Computed values

Crystal, Method, Result
lithium adatom on a free-standing trigonal-prismatic (2H) MoS2 monolayer, HSE06, charge state with the lowest formation energy at midgap E_F 1 e; q_max (stable charge states) 1 e; lower limit of the stable charge-state range 0.00 e
tungsten occupying one sulfur site in a single layer of 2H-WS2 in vacuum with both in-plane lattice constants expanded by 4%, rev-vdW-DF2, charge state with the lowest formation energy at midgap E_F 0.00 e